formula & symmetry & method & Λ$_{50}$ at 300 K (phonon BTE, HSE06) [nm] & fractional four-phonon scattering rate Γ$_4$/Γ$_{tot}$ of heat-carrying phonons at 300 K from the HSE06 Boltzmann transport equation (BTE) [%] \\
\hline
MgCr$_2$O$_4$ & #227 & hybrid DFT (HSE06) & 261.3 & 3.0 \\
AgIn$_3$Sb$_2$Te$_2$ & #115 & hybrid DFT (HSE06) & 80.1 & 23.4 \\
Y$_5$CuTe$_4$ & #87 & hybrid DFT (HSE06) & 24.6 & 14.1 \\
ZrVO$_4$ & #13 & hybrid DFT (HSE06) & 22.4 & 4.2 \\